We ran optB88-vdW//r2SCAN+rVV10 on (2,4-dimethylpentadienyl)(ethylcyclopentadienyl)ruthenium adsorbed on a full inhibitor layer of (dimethylamino)trimethylsilane (bound by SiMe3(NMe2) + H* → SiC3H9* + C2H7N; 2.8 per nm²), less one molecule per cell, on amorphous SiO2 with 4.1 OH per nm² (1.45 nm² cell) (remark: not checked against measurements; one patch of a glass that a learned potential made; the slab has a lower form) and found that its molecular adsorption energy (negative if bound) is -1.05 eV. When Mo(CO)6 adsorbed on a full inhibitor layer of hexafluoroacetylacetone (enol) (bound by Hhfac → C5HO2F6* + ½ H2; 2.0 per nm²), less one molecule per cell, on clean W(110) (1.48 nm² periodic slab model) is calculated with rev-vdW-DF2//r2SCAN+rVV10 (remark: not checked against measurements), the molecular adsorption energy (negative if bound) is -3.51 eV. When Mo(CO)6 adsorbed on a full inhibitor layer of butanoic acid (bound by nPrCOOH + NH2* → C4H7O2* + NH3; 4.3 per nm²), less one molecule per cell, on amorphous Si₃N₄ with 4.3×10¹⁴ cm⁻² NH₂ and 4.3×10¹⁴ cm⁻² NH (1.16 nm² periodic slab model) is calculated with HSE06-D3(BJ)//r2SCAN+rVV10 (remark: not checked against measurements; one patch of a glass that a learned potential made; the slab has a lower form), the molecular adsorption energy (negative if bound) is -0.66 eV. We ran rev-vdW-DF2//r2SCAN+rVV10 on acetic acid adsorbed on H/O/TiN(111) with a full O layer on the next-layer N sites and an H:O ratio of 1:3, H sitting on O (0.93 nm² periodic slab model) (remark: not checked against measurements) and found that its molecular adsorption energy (negative if bound) is -0.89 eV. We ran rev-vdW-DF2//r2SCAN+rVV10 on HfI4 adsorbed on a full inhibitor layer of trimethoxy(propyl)silane (bound by Si(nPr)(OMe)3 + H* → SiC5H13O2* + CH4O; 2.5 per nm²), less one molecule per cell, on a-HfO₂ (6.7 OH/nm²) (1.19 nm² periodic slab model) (remark: not checked against measurements; includes a rearrangement of the surface; one patch of a glass that a learned potential made) and found that its molecular adsorption energy (negative if bound) is -1.17 eV. We ran optB88-vdW//r2SCAN+rVV10 on HfCl4 adsorbed on a full inhibitor layer of aniline (bound by aniline → C6H6N* + ½ H2; 3.9 per nm²), less one molecule per cell, on clean Cu(100) (1.01 nm² periodic slab model) (remark: not checked against measurements; the inhibitors move aside, over an unknown barrier) and found that its molecular adsorption energy (negative if bound) is -1.83 eV. When bis(ethylcyclopentadienyl)ruthenium adsorbed on a full inhibitor layer of bis(dimethylamino)dimethylsilane (bound by SiMe2(NMe2)2 + H* → SiC4H12N* + C2H7N; 1.8 per nm²), less one molecule per cell, on a-Al₂O₃ (7.2 OH/nm²) (1.11 nm² periodic slab model) is calculated with optB88-vdW//r2SCAN+rVV10 (remark: not checked against measurements; one patch of a glass that a learned potential made; the slab has a lower form), the molecular adsorption energy (negative if bound) is -1.44 eV. When bis(ethylbenzene)molybdenum adsorbed on a full inhibitor layer of acetylacetone (enol) (bound by Hacac → C5H7O2* + ½ H2; 3.3 per nm²) on bare Mo(110) (1.54 nm² cell) is calculated with r2SCAN+rVV10 (remark: not checked against measurements), the molecular adsorption energy (negative if bound) is -0.74 eV.